According to ωB97M-V/SMD//B3LYP-D4, aqueous-phase scission of the silicon–nitrogen bond in Si(CH$_{2}$SiH$_{3}$)(OH)$_{2}$-NHSiH$_{3}$ (a molecular model for SiCN) by H$_{3}$PO$_{4}$ (explicit solvation by 3 further H2O, 1 mol dm⁻³ etchant, by an associative mechanism) (remark: this method missed its lab check) has an E$_{el}$(reactant complex) − E$_{el}$(separated reactants) of -54.2 kJ/mol, a relative electronic energy of TS1 (Si–O bond forming, separated reactants = 0) of -41.2 kJ/mol, an electronic energy of the intermediate (IM, adduct) relative to the separated-reactant asymptote of -69.6 kJ/mol, a relative electronic energy of TS2 (Si-N scission, separated reactants as zero) of -62.7 kJ/mol and an electronic energy of the exit-channel complex relative to the separated-reactant asymptote of -118.3 kJ/mol. At the r²SCAN+rVV10 level, the reaction Hf(OtBu)4 → C16H35HfO4* + H* (by C-H scission; Hf(OtBu)4 = tetrakis(tert-butoxo)hafnium) at a full inhibitor layer of (dimethylamino)trimethylsilane (bound by SiMe3(NMe2) → SiC5H14N* + ½ H2; 1.9 per nm²), less one molecule per cell, on bare Ru(0001) (1.57 nm² cell) (remark: an unconfirmed saddle; the inhibitors move aside, over an unknown barrier) shows a Bader atomic charge of the Ru atom taking part in the reaction, at the transition state of 0.07 e, a Bader atomic charge of the C atom taking part in the reaction, at the transition state of -0.18 e and a Bader atomic charge of the H atom taking part in the reaction, at the transition state of -0.05 e. At the rev-vdW-DF2 on r²SCAN+rVV10 geometries level, one aluminum atom on an unsupported 1H-WS$_{2}$ monolayer with two neighbouring sulfur vacancies on the upper side (remark: not checked against measurements; assumes that the spin changes freely) shows a crossing barrier from the upper face to the lower face, with the landed adatom as initial state of 3.22 eV and an E$_{a}$ for penetration of the sheet from below, from the landing site of 2.99 eV. According to transition-state theory on r²SCAN+rVV10, the reaction C3H9OSi* + H* → C3H10OSi at a full inhibitor layer of (dimethylamino)trimethylsilane (bound by SiMe3(NMe2) + H* → SiC3H9* + C2H7N; 2.0 per nm²) on OH/NH-covered β-Si$_{3}$N$_{4}$(0001), with 6.0 OH nm⁻² and 6.0 NH nm⁻² (slab cell with a surface area of 1.50 nm²) (remark: this method missed its lab check on layers' densities and losses; no saddle was found; the product isn't quite the equation's; the slab has a lower form) has a log10 of the site-normalised net rate (s⁻¹) at 150 °C, parallel reactions not considered of -31.3, a log10 of the site-normalised net rate (s⁻¹) at 250 °C, parallel reactions not considered of -21.7, a log10 of the site-normalised net rate (s⁻¹) at 350 °C, parallel reactions not considered of -15.1 and a log10 of the site-normalised net rate (s⁻¹) at 450 °C, parallel reactions not considered of -10.4. At the RPBE//rev-vdW-DF2 level, the reaction Ni(EtCp)* → Ni* + (EtCp)* on Ni-terminated δ-Ni2Si(100) (axes b < a < c) shows a transition-state energy relative to the adsorbed reactant of 0.75 eV. According to ωB97M-V//r²SCAN+rVV10, B(OiPr)3 adsorbed on α-cristobalite SiO2(101) with 4.9 single silanols per nm² (coverage 0.61 × 10¹⁴ cm⁻², molecular state) (remark: the same calculation in r2SCAN+rVV10 missed its lab check) has an adsorption energy E$_{ads}$ (negative = exothermic) of -1.00 eV. According to HISS, one F atom replacing one O atom in amorphous In-Zn oxide (In:Zn atomic ratio 2:1) (O site with Zn–O = 2.09 Å and In–O = 2.15, 2.17, 2.21 Å before defect formation) (remark: a learned potential made the glass; not checked against measurements; one site in one model) has a reaction energy for filling the oxygen vacancy with ½F$_{2}$ (charge state +2 → +1, Fermi level at the CBM, negative if favorable) of -5.36 eV. At the DFT-r2SCAN level, an O atom (neighbours Ga at 1.88 Å (which has 4 O), In at 2.12 Å (5 O), In at 2.20 Å (6 O); 3.09 Å from the defect) at an O vacancy holding one H (charge -1; as H on metal; the missing O was bonded to 1 In and 2 Ga; nearest metals Ga at 1.6 Å, In at 2.3 Å, Ga at 2.6 Å, Zn at 3.5 Å and Ga at 3.5 Å) in a-InGaZnO$_{4}$ (low density, 5.53 g/cc) (remark: not checked against measurements; a learned potential made the glass; metals trap two of the electrons, and in HSE06 such forms are almost never as stable as charge +1; includes a lasting rearrangement of the glass; without the cell's charged background, about 0.2 eV higher per unit of positive charge; with the core hole its sign may differ) shows an initial-state O 1s core-level binding energy shift relative to the O average in the defect-free film of -0.14 eV and an initial-state O 1s core-level shift (CLS) from the same atom's binding energy in the pristine structure of -0.47 eV. According to DFT-r2SCAN, Hf migration by the vacancy mechanism in Mo (space group Im-3m) (on Mo's site, paired with a vacancy of Mo) has a Bader atomic charge of hafnium in the transition-state configuration of 1.20 e, a local magnetic moment on Hf in the transition state of 0.0 μB, a saddle-point relaxation volume of -1.6 Å^3 and a minimum Hf-Mo distance at the transition state of 2.75 Å. According to DFT-r2SCAN, a Ga atom (bonded to 4 O and 1 H; to 4 O without the defect; 1.95 Å from the defect) at an O vacancy holding two H (charge 0; as two H on metals; the missing O was bonded to 3 In; nearest metals In at 2.1 Å, In at 2.1 Å, In at 2.1 Å, Ga at 3.2 Å and Zn at 3.7 Å) in amorphous phase of In-Ga-Zn-O with 1:2:1 cation stoichiometry (remark: such values missed their lab check; a learned potential made the glass; the sign means little, as η is near 1) has a ⁷¹Ga quadrupolar coupling constant C_Q of -15.0 MHz and an asymmetry η$_{Q}$ of the quadrupole coupling tensor of 0.91. According to HSE06 on r²SCAN geometries, a Zn atom (bonded to 3 O; to 4 O without the defect; 2.41 Å from the defect) at an O vacancy holding one H (charge +1; as H on metal; the missing O was bonded to 1 In, 1 Ga and 2 Zn; nearest metals Ga at 1.8 Å, Zn at 2.0 Å, Zn at 2.4 Å, In at 2.6 Å and Zn at 3.5 Å) in amorphous phase of In-Ga-Zn-O with 2:1:3 cation stoichiometry (remark: such values missed their lab check; a learned potential made the glass) has a ⁶⁷Zn NQCC (C_Q) of 53.3 MHz. At the r²SCAN ΔSCF on r²SCAN+rVV10 geometries level, a Cl atom (in Cl3Ti; bonded to Ti) of the adsorbed product of the step O-H* + TiCl4 → O-TiCl3* + HCl on hydroxylated monoclinic HfO$_{2}$(-111) surface (2.3 terminal OH/nm², 2.3 bridging OH/nm²) (0.76 nm⁻² coverage) (remark: not checked against measurements; the product may have lower forms) shows a ΔBE(Cl 2p3/2) vs. Cl bonded to Ti in TiCl$_{4}$(g) of -2.82 eV, a ΔBE_initial(Cl 2p3/2) vs. Cl bonded to Ti in TiCl$_{4}$(g) of -1.76 eV and a screening contribution to the Cl 2p3/2 binding energy shift with respect to Cl bound to Ti in gaseous TiCl$_{4}$ of -1.06 eV. According to r²SCAN ΔSCF on r²SCAN+rVV10 geometries, a surface Ru atom (bonded to 6 Al and 4 Ru, and to 2 C of the adsorbate; 0.2 Å above the adsorbate-free surface's top heavy atom) beside intact adsorbed tricarbonyl(2,3-dimethylbutadiene)ruthenium on bare RuAl(110) surface (1.00 nm⁻² coverage) (remark: its lab check passed, but had no case like this; at best metastable, as a reacted form is lower) has a ΔBE(Ru 3d5/2) vs. the substrate peak of 0.58 eV, an initial-state term of ΔE$_{B}$(Ru 3d5/2) relative to the substrate line of 0.49 eV and a ΔBE_final(Ru 3d5/2) vs. substrate peak of 0.09 eV. At the transition-state theory on optB88-vdW//r²SCAN+rVV10 level, the reaction Ru(tmm)(CO)3 → Ru(tmm)(CO)2* + CO* (Ru(tmm)(CO)3 = tricarbonyl(trimethylenemethane)ruthenium) at a full inhibitor layer of trimethoxy(propyl)silane (bound by Si(nPr)(OMe)3 → SiC5H13O2* + CH3O*; 1.7 per nm²), less one molecule per cell, on bare TiN(100) surface (1.78 nm² surface unit cell, gas-phase pressure of 10 Pa) (remark: not checked against measurements; the product can fall back, so it assumes a further step that takes 1 s; with estimated vibrations) shows a log10 of the site-normalised net rate (s⁻¹) at 150 °C, parallel reactions not considered of -6.5, a log10 of the site-normalised net rate (s⁻¹) at 250 °C, parallel reactions not considered of -5.4 and a log10 of the site-normalised net rate (s⁻¹) at 350 °C, parallel reactions not considered of -6.5. According to RPBE + defect scattering theory, nickel on the aluminum site in AlCu (space group C2/m) (Al 2d site, unit cell with β = 125°) (remark: not checked against measurements) has a direction-averaged residual resistivity per atomic percent in the dilute limit of 6.22 μΩ cm per at.%. According to r²SCAN+rVV10, antipolar orthorhombic (Pbca) ZrO$_{2}$ doped with 6.25 cat.% Sc, charge-compensated by oxygen vacancies on 1.56% of the O sites (epitaxially strained to the (111) plane of the polar phase at +2% biaxial strain, in its own lowest-energy orientation, single Zr$_{30}$Sc$_{2}$O$_{63}$ SQS) has an average Bader charge per Sc atom of 2.12 e, an average Bader charge per Zr atom of 2.69 e and an average Bader charge per O atom of -1.35 e. According to PBE0-D3(BJ)/SMD//B3LYP-D4 with 12 explicit outer waters, the acid ionization reaction C$_{2}$H$_{7}$O$_{7}$P$_{2}$⁻(aq) ⇌ H⁺(aq) + C$_{2}$H$_{6}$O$_{7}$P$_{2}$²⁻(aq) (ligand, in any protonation state: 1-hydroxyethane-1,1-diphosphonate) (remark: the method's mean absolute error on like measurements is 1.6 log units) has a pKa value at 25 °C of 0.8. At the LC-ωPBE-D3(BJ)/SMD//B3LYP-D4 with no outer waters and a literature proton hydration energy level, the aqueous equilibrium [Ge(HO2)(OH)3(H2O)] ⇌ [Ge(HO2)(OH)4]⁻ + H⁺ (ligand, in any protonation state: peroxide) (remark: the same calculation in ωB97M-V/SMD missed its lab check; the method's mean absolute error on like measurements is 4.1 log units) shows a pKa value at 25 °C of 4.9. According to RPBE//rev-vdW-DF2, the reaction Ti(N(CH3)2)3(Cp)* → Ti(N(CH3)2)2(Cp)* + N(CH3)2* on Si-terminated C54-TiSi2(111) (remark: the reactant is unbound in this method, so this means little) has a transition-state energy relative to the adsorbed reactant of 0.64 eV. At the DFT-HSE06 level, V_O defect in the interface region of a-HfO$_{2}$ on a-In$_{3}$GaZn$_{2}$O$_{8}$ (a-HfO$_{2}$ side, 1.1 Å from interface 1, local coordination 2 Hf + 1 Zn, Fermi level at the valence band maximum of a-In$_{3}$GaZn$_{2}$O$_{8}$, O$_{2}$ molecule reference) (remark: one site in one model; not checked against measurements) shows a formation energy for a defect charge of 0 of 4.79 eV. According to r²SCAN+rVV10, wurtzite Al0.75Sc0.25N with Ca on 4.17% of the cation sites and O on 4.17% of the anion sites (stress-free, one quasi-random Al34Sc12Ca2N46O2 cell, single domain) (remark: not checked against measurements) has a 33 component of the piezoelectric stress tensor e of 2.23 C m⁻², a 31 component of the piezoelectric stress tensor e of -0.72 C m⁻², a 15 component of the piezoelectric stress tensor e of -0.30 C m⁻² and an e31,f of -1.91 C m⁻². At the optB88-vdW//rev-vdW-DF2 level, CH$_{2}$OH adspecies on the Si termination of NbSi$_{2}$(10-12) (remark: the same calculation in rev-vdW-DF2 missed its lab check) shows a ΔE$_{f}$ (vs. CH$_{4}$(g), H$_{2}$O(g), H$_{2}$(g)) of 0.59 eV. At the DFT-r2SCAN level, the 42 Zn atoms in amorphous In-Ga-Zn oxide (In:Ga:Zn = 1:3:6) (defect-free, quenched sample 4) (remark: not checked against measurements; a learned potential made the glass) shows a mean initial-state 1s binding energy of the 33 Zn atoms bound to 4 O minus that of all Zn atoms of 0.02 eV and a mean initial-state 1s binding energy of the 7 Zn atoms bound to 5 O minus that of all Zn atoms of -0.11 eV. According to rev-vdW-DF2//r²SCAN+rVV10, the reaction Hf(NMe2)4 → Hf(NMe2)3* + NMe2* (with further changes of bonds; Hf(NMe2)4 = tetrakis(dimethylamido)hafnium) on wurtzite-phase ZnO(0001) hydroxylated to a coverage of 5.6 bridge-bonded OH per nm² (slab cell with a surface area of 1.08 nm²) (remark: r2SCAN+rVV10 missed its lab check on barriers; crowded by its periodic images; includes a rearrangement of the surface; the polar slab has an unscreened field; the saddle may be that of another motion) has an activation barrier from the adsorbed state of 0.35 eV. According to RPBE//rev-vdW-DF2, the reaction cyclo[CH2CH2CH2CHCHCH]* → chd* + H* on Si-terminated TiSi(210) (axes b < c < a) (chd: 1,3-cyclohexadiene) has a transition-state energy relative to the adsorbed reactant of 1.00 eV. At the DFT-HSE06 level, CsCl-type AlIr (remark: not checked against measurements) shows a ρλ at constant λ of 26.9 ×10⁻¹⁶ Ω m². At the CCSD(T)//ωB97X-D3(BJ) level, the gas-phase reaction Al(CH3)3 + SiH(OSiH3)3 → AlH(CH3)2 + Si(CH3)(OSiH3)3 (second reactant: a molecular model of a hydride; surface modeled: silica) (remark: not checked against measurements) shows a heat of reaction ΔH at 298 K of -12.8 kJ/mol. According to transition-state theory on r²SCAN+rVV10 (no better than guessing on published processes), the initial uptake of tricarbonyl(trimethylenemethane)ruthenium after the inhibitor aniline (100 Pa; a full layer wherever it stays) on bare Ru(0001) versus α-cristobalite SiO2(101) with 4.9 Si-H per nm² (precursor at 10 Pa) (remark: this method missed its lab check on sticking probabilities; first steps on ideal surfaces, not a film's selectivity; this approach missed its lab check on selectivity; uptake on H-terminated cristobalite may be too high; uptake on Ru(0001) may be too high) has a log10 of the uptake rate on Ru(0001) over that on H-terminated cristobalite (150 °C) of 21.7, a log10 of the uptake rate on Ru(0001) over that on H-terminated cristobalite (250 °C) of 18.1 and a log10 of the uptake rate on Ru(0001) over that on H-terminated cristobalite (350 °C) of 15.7. According to HSE06 on r²SCAN geometries, tin-doped R3m InGaZnO$_{4}$ with a dopant concentration of 3.1×10²¹ cm⁻³ (25% of the gallium sites) (crystalline, Ga and Zn in distinct layers, ordered neutral dopants, lattice constants fixed at pristine r2SCAN values, SOC neglected) (remark: not checked against measurements) has a M$_{rms}$·V$_{cell}$ for dopant scattering of electrons (q = 1.12 Å⁻¹, states 2.69 eV from E$_{c}$) of 110 eV Å³. According to a collision-limit estimate on r²SCAN-D4//PBE0-D3(BJ), the gas-phase reaction In(acac)3 → In(acac)2 + acac (acac: acetylacetonato) (remark: not checked against measurements) has a log10 k$_{∞}$ (s⁻¹), upper bound, 200 °C of -18.2, a log10 k$_{∞}$ (s⁻¹), upper bound, 300 °C of -11.2 and a log10 k$_{∞}$ (s⁻¹), upper bound, 400 °C of -6.3. At the DFT (LDA) level, a perovskite superlattice with SrTiO$_{3}$ and LaScO$_{3}$ layered parallel to the (111) plane (2 and 2 cation planes in turn, stress-free, space group P1, pseudocubic axes a ≤ b ≤ c, single domain at 0 K and fixed strain) (remark: the same calculation in r2SCAN+rVV10 missed its lab check; the cell is polar, so this may be a frozen ferroelectric's response; omits the quantum motion that keeps real SrTiO3 non-polar) shows an out-of-plane ε$_{r}$ between E = ±1 MV/cm of 48.1, a polarization induced by 1 MV/cm (normal to the layers, in the stiffer sense) of 4.09 μC/cm², an energy density stored at 1 MV/cm (normal to the layers, in the stiffer sense) of 2.02 J/cm³, a polarization induced by 1 MV/cm (normal to the layers, in the softer sense) of 4.25 μC/cm² and an energy density stored at 1 MV/cm (normal to the layers, in the softer sense) of 2.13 J/cm³. At the r²SCAN+rVV10 level, polar orthorhombic (Pca21) Hf$_{0.5}$Zr$_{0.5}$O$_{2}$ with Gd on 6.25% of the cation sites and F on 3.12% of the anion sites (zero external stress, random alloy modelled by one Hf$_{15}$Zr$_{15}$Gd$_{2}$O$_{62}$F$_{2}$ SQS) shows a mean strain-clamped static permittivity, electronic plus ionic of 22.6, a static dielectric constant along the long a axis at fixed strain of 19.7, a clamped static relative permittivity along b of 24.1 and a static dielectric constant parallel to the polarization axis c at constant strain of 24.1.